Calculated properties

r2SCAN+rVV10 predicts that WCl₆ on clean TiN(100) (molecularly adsorbed at 0.86 per nm²) (remark: this method missed its lab check; at best metastable, as a reacted form is lower in r2SCAN+rVV10) has an adsorption energy (negative if bound) of -4.71 eV.